Calculated properties

A Ga atom (bonded to 4 O; 3.37 Å from the defect) at an O vacancy holding one H (charge +1; as H on metal; the missing O was bonded to 3 In and 1 Zn; nearest metals In at 2.0 Å, Zn at 2.0 Å, In at 2.3 Å, In at 2.4 Å and Ga at 3.2 Å) in amorphous phase of In-Ga-Zn-O with 2:1:1 cation stoichiometry was studied in HSE06 on r2SCAN geometries (remark: such values missed their lab check; a learned potential made the glass), where its gallium-71 quadrupolar coupling C_Q equals 18.5 MHz.
F_i near the a-SiO<sub>2</sub>/a-InGaZnO<sub>4</sub> interface (1.7 Å past interface 2 into the amorphous InGaZnO<sub>4</sub>, for q = +1 bound to 1 Ga + 1 Zn, for q = -1 bound to 1 In + 1 Zn) was studied in DFT-r2SCAN (remark: one site in one model; one charge is only metastable; the glass itself may hold the carrier; includes a wider rearrangement of the stack; involves a charge at which the stack's own anions bond to each other; the defect moves or rebonds away from this site; its depth differs with its charge; the same calculation in HSE06 missed its lab check), where its +1/-1 trap level above the valence band edge of amorphous InGaZnO<sub>4</sub> equals -0.04 eV.
The Cl-Hf pair (Cl<sub>O</sub>–Hf<sub>Al</sub>) in alpha-aluminum oxide (R-3c) (charge +1, spin 1/2, about C1 symmetry, nucleus: Al with 6 O at 1.84 to 2.00 Å, 3.48 Å from the atom with the most spin) was studied in r2SCAN on HSE06 geometries (remark: the isotropic part lacks core polarization), where its isotropic ²⁷Al HFCC equals 25.1 MHz and its ²⁷Al dipolar hyperfine coupling b (A<sub>∥</sub> = a<sub>iso</sub> + 2b) equals 1.49 MHz.
Si-site Al (Al<sub>Si</sub>) in zircon-type ZrSiO<sub>4</sub> (total spin moment of 1 μB in the 0 charge state and 0 μB in the -1 charge state) was studied in DD-r2SCAN (remark: the same atoms are lower as another defect), where its (0/-) charge transition level above the VBM equals 1.34 eV and its (0/-) charge transition level below the CBM equals 6.34 eV.
Y-doped layered hexagonal AlN (33.3% of cation sites, layers held flat) (epitaxially strained to the (0001) plane of the wurtzite phase at -2% biaxial strain, single Al<sub>32</sub>Y<sub>16</sub>N<sub>48</sub> SQS) was studied in HSE06 on r2SCAN+rVV10 geometries (remark: not checked against measurements), where its relative energy with respect to the wurtzite film equals 430.8 meV per formula unit.
Within DFT-r2SCAN, an extra Ni atom in amorphous Hf2Si2O5N2 (charge 0, mean over cells) (remark: not checked against measurements; a learned potential made the glass) is found to have an overall barrier to travel 10 Å from the most stable position of 2.04 eV.
an additional Y atom in organosilicate glass (SiCOH) containing one CH3 group for every three Si (charge state q = +1, arithmetic mean over cells) was studied in DFT-r2SCAN (remark: the glass is a bond-switching model), where its Bader charge of Y at the start of migration equals 2.25 e, its total spin moment at the initial state (IS) of the hop equals 0.0 μB, its minimum Y–neighbour separation at the beginning of the migration path equals 2.06 Å and its network deformation energy of the glass in the initial configuration of the diffusion hop equals 8.74 eV.
interstitial O near the interface of amorphous HfO2 on amorphous In3GaZn2O8 (4.3 Å into the amorphous In3GaZn2O8 from interface 2, bonded to 2 In + 2 Zn at charge +2, bonded to 3 In + 1 Zn at charge -2) was studied in DFT-HSE06 (remark: one site in one model; the glass itself may hold the carrier; includes a wider rearrangement of the stack; the defect moves or rebonds away from this site; not converged with the cell's size; this method missed its lab check; includes rebonding), where its configuration-coordinate difference ΔQ between the +1 and -2 charge states equals 31.6 amu^½ Å.
the gas-phase ion-pair formation e⁻ + MnCp(C2H4)(CO)2 → MnCp(CO)2⁻ + C2H4⁺ + e⁻ was studied in B2GP-PLYP-D3(BJ)//ωB97X-D3(BJ) (remark: not checked against measurements; the double hybrid and the other functionals disagree; spin-contaminated), where its thermochemical threshold at 0 K equals 11.63 eV.
An O atom (neighbours Zn at 2.01 Å (which has 4 O), In at 2.10 Å (4 O), In at 2.23 Å (5 O), In at 2.28 Å (6 O)) in amorphous phase of In-Ga-Zn-O with 2:1:2 cation stoichiometry (defect-free, melt-quenched sample 6) was studied in DFT-r2SCAN (remark: not checked against measurements; a learned potential made the glass), where its O 1s binding energy shift without final-state effects, relative to the O average in the defect-free film equals 0.43 eV.
Within DD-r2SCAN, the Zr-vacancy pair (Zr<sub>Si</sub>–V<sub>O</sub>) in alpha-quartz silica (total spin moment of 0 μB in the +2 charge state and 1 μB in the +1 charge state, with a metastable structure in the +2 charge state) (remark: one charge is never the lowest (negative U); such values missed their lab check) is found to have a relaxation energy in charge state +2, from the equilibrium geometry of charge state +1 of 3.94 eV and a relaxation energy in charge state +1, from the equilibrium geometry of charge state +2 of 1.47 eV.
An H atom (neighbours Ga at 1.64 Å (which has 4 O), In at 2.16 Å (5 O); nearest O at 2.61 and 2.66 Å) at an O vacancy holding one H (charge 0; as H on metal; the missing O was bonded to 3 In and 1 Ga; nearest metals Ga at 1.8 Å, In at 2.3 Å, In at 2.5 Å, In at 2.8 Å and In at 3.5 Å) in amorphous phase of In-Ga-Zn-O with 10:1:1 cation stoichiometry was studied in HSE06 on r2SCAN geometries (remark: not checked against measurements; a learned potential made the glass; it may ionize in a larger cell; this form is never the stable one in HSE06), where its ¹H isotropic hyperfine coupling constant equals 19.7 MHz, its principal hyperfine parameter A<sub>ii</sub> of ¹H (smallest in magnitude) equals 16.9 MHz, its intermediate-magnitude principal value of the ¹H hyperfine tensor equals 17.7 MHz and its largest-magnitude principal value of the ¹H hyperfine tensor equals 24.6 MHz.
Within r2SCAN on r2SCAN+rVV10 geometries, a Hf atom (in C11H24HfN3; bonded to 3 N and 5 C, and to O of the surface) of reacted HfCp(NMe2)3 (turned into C11H24HfN3 (with H from the slab, on O)) on β-Si3N4(0001) with 6.0 OH and 6.0 NH per nm² (coverage 0.67 per nm²) (remark: the surface is metastable, as it has a lower form; other products may be lower) is found to have a ground-state partial charge on Hf from Bader analysis of 2.37 e, a Bader charge of Hf with the core hole (hole charge included) of 2.34 e and a Bader electron gain ΔN of the adsorbate in response to core ionization (overestimates the transferred charge) of 0.14.
Al(CH<sub>3</sub>)<sub>2</sub>Cl(ads) → Al(CH<sub>3</sub>)Cl(ads) + CH<sub>3</sub>(ads) on iPr-dad-precovered Al/Ni-terminated NiAl(110) (1.2 iPr-dad per nm²) (1.64 nm² cell, iPr-dad: 1,4-diisopropyl-1,4-diazabutadiene) was studied in r2SCAN+rVV10//rev-vdW-DF2 (remark: the same calculation in rev-vdW-DF2 missed its lab check on clean surfaces' barriers; the clean surface's cell may differ in width), where its ΔE<sub>a</sub>,app (covered − clean), with gas-phase reference states equals -0.13 eV.
Within DFT-r2SCAN, interstitial H in a non-crystalline In-Ga-Mg mixed oxide (In:Ga:Mg = 1:1:1 by moles of metal) (H in a hydroxyl, charge state q = -1, hydroxyl O attached to Mg at 2.04 Å and to In at 2.17 Å, next O 2.4 Å from this H) (remark: a learned potential made the glass; this method's wavenumbers just missed their lab check) is found to have a calculated harmonic O-H stretch frequency of 3651 cm-1, a length of the O–H bond of 0.969 Å and a q<sub>Bader</sub>(H) of 0.53 e.
Within r2SCAN+rVV10, monoclinic P21/c HfO<sub>2</sub> with 6.25% cation-site In doping and 1.56% of O sites vacant for charge compensation (film constrained in plane to the (111) net of the polar phase, biaxially strained by -2%, own lowest-energy orientation, alloy modeled by one Hf<sub>30</sub>In<sub>2</sub>O<sub>63</sub> SQS) (remark: not checked against measurements; the monoclinic phase is strongly distorted) is found to have a ΔE vs. polar Pca21 film of 9.6 meV per formula unit.